Computed values

HSE06 predicts that Zn₆S₂Se₃Te (space group #8) has a calculated max. energy gap near E_F of 2.115 eV and a calculated HOMO-LUMO energy gap ΔE_HL of 2.115 eV.
PBEsol gives a palladium substitutional on tin in strontium orthostannate (space group #138) (1/4 substitution) an energy of substitution of 3.98 eV.
r²SCAN+rVV10 gives the (100) face of NiCuSrF₆ (space group #5) (thickness t = 8.1 Å) a net spin moment of 0.33 μB/atom.
PET-OMat-S+D3(BJ) (machine-learned potential) predicts that the (112̄0) face of ordered Cd₀.₂Zn₀.₈Se₀.₂Te₀.₈ (space group #160) (thickness t = 8.6 Å) has a surface energy σ of 0.38 J m-2.
PBEsol predicts that In₄Pd₄AgZnAu₂ (space group #8) has a volume per atom of 16.9 Å3/atom.
PET-OMat-S (machine-learned potential) gives CrFe2Pd8 (space group C2/m) (remark: not the ground state) a formation energy from the elements of -0.08 eV atom⁻¹.
r2SCAN gives the (100) face of InPtRhSc (space group #119) (thickness t = 8.5 Å) a surface energy σ of 1.55 J m-2.
LDA predicts that CuHfGe₂ (space group #129) (remark: doubtful: it includes the strain energy of another functional's geometry) has a formation energy from the elements of -0.48 eV atom⁻¹.
HSE06 gives a (100)-oriented film of ZnAu₅Sr (around 11 angstroms thick, outermost gold swapped out for platinum) a calculated band gap of 0.00 eV.
PET-OMat-S (machine-learned potential) gives PbSnSeTe (space group #5) a formation energy from the elements of -0.41 eV atom⁻¹.
PET-OMat-S (machine-learned potential) predicts that a neutral Sn vacancy (site 3 of 3) in Ba2Pt3AgSn4 (space group P-4m2) (30-atom cell, from the pure elements) has a formation energy of 1.18 eV.
r2SCAN gives the (001) face of CrHf₂N₃ (space group #71) (thickness t = 9.2 Å) a DOS near E_F (about ±0.2 eV) of 0.260 states/eV per atom, a spin polarization near E_F of 17.55 % and a largest atomic spin magnetic moment of 2.572 Bohr magnetons.
r2SCAN predicts that Ga₂CuEu (space group #63) has a net spin moment of 1.76 μB/atom.
As measured, Si3N4 (amorphous) has a band gap of 5.0 eV (approximate value). r2SCAN predicts that β-silicon nitride (space group #176) has a calculated max. energy gap near E_F of 4.986 eV and a calculated HOMO-LUMO energy gap ΔE_HL of 4.986 eV.
PET-MAD-S 1.6 (machine-learned potential) predicts that a neutral platinum vacancy (next to 2 Mo and 10 Pt) in Pt₅Mo (space group #189) (in the platinum-rich limit, using a cell of 36 atoms) has a formation energy of 1.37 eV.
LDA predicts that a neutral Sn-on-Pb antisite in Rb4Zn2PbSn (space group Amm2) (32-atom cell, from the pure elements) (remark: doubtful: it includes the strain energy of another functional's geometry) has a formation energy of -0.06 eV.